According to rev-vdW-DF2, CC(O)O on Ir(111) (remark: this method missed its lab check) has a formation energy w.r.t. CH4(g) + H2O(g) + H2(g) of 3.41 eV.
According to rev-vdW-DF2, atomic H adsorbed on Ru(0001) precovered with 5.9 O per nm² (1.02 nm² cell) (remark: this method missed its lab check on clean surfaces) has a ΔEf (vs. H2(g)) of -0.31 eV and an adsorption energy relative to that on the clean surface (positive = destabilized) of 0.30 eV.